[MACE-MPA-0 (machine-learned potential)] HfTiGe2Si2 (space group C2) (remark: without LO-TO splitting): top zone-centre optical mode = 303 1/cm
[r2SCAN+D3(BJ)] yttrium monochloride (space group R-3m), 2D sheet, layer number N = 1: avg. NN distance r_NN = 2.768 Å, thickness t measured between outermost atomic centres = 6.332 Å, a-axis length = 3.727 Å
[PBE] aluminum vanadate (space group I-4m2), (100) facet, 3.7 Å slab: avg. NN distance r_NN = 1.762 Å, distance between the top and bottom atomic planes of the slab = 2.679 Å, shortest interatomic distance d_min = 1.682 Å
[r2SCAN] hafnium trialuminide (space group Fmmm): V/N = 17 Å^3/atom